Calculated properties

* Cu5Sn [R32]: HSE06 energy of formation -0.02 eV/atom
* MgLaPt2P2 [P-3m1]: vdW-DF-C09 energy of formation -1.03 eV/atom